TiTaPt2Al4 (Pmm2), neutral Pt vacancy (next to 6 Al, 2 Pt, 2 Ta and 2 Ti), 32-atom cell
functional: DFT-r2SCAN
mean outward relaxation of the nearest neighbours around the defect: -0.009 angstrom
maximum displacement of a host atom from its unrelaxed position: 0.107 angstrom

yttrium nickel copper arsenide Y2Ni4CuAs3 (#115), neutral V_{Ni} (site 2 of 3), 30-atom cell
functional: DFT-r2SCAN
mean outward relaxation of the nearest neighbours around the defect: -0.025 angstrom
maximum displacement of a host atom from its unrelaxed position: 0.045 angstrom

Ca2Pt3AlGe4 (P-4m2), neutral Pt vacancy (5-fold site), 30-atom cell
functional: DFT-r2SCAN
mean outward relaxation of the nearest neighbours around the defect: -0.124 angstrom
maximum displacement of a host atom from its unrelaxed position: 0.207 angstrom

ZrGa2Al (I-4m2), neutral Ga-on-Al antisite, 36-atom cell
functional: DFT-r2SCAN
mean outward relaxation of the nearest neighbours around the defect: 0.012 angstrom
maximum displacement of a host atom from its unrelaxed position: 0.050 angstrom